{"formula": "AgRh(SO₄)₂", "sg": "C2/m", "case": "free carriers (electrons)", "xc": "r²SCAN + spin-orbit coupling", "thermoelectric power (TEP) at 600 K with doping of 1e+18 per cubic centimetre [uV/K]": -776, "thermoelectric power (TEP) at 600 K with doping of 1e+19 per cubic centimetre [uV/K]": -578, "thermoelectric power (TEP) at 600 K with doping of 1e+20 per cubic centimetre [uV/K]": -380, "thermoelectric power (TEP) at 600 K with doping of 1e+21 per cubic centimetre [uV/K]": -184}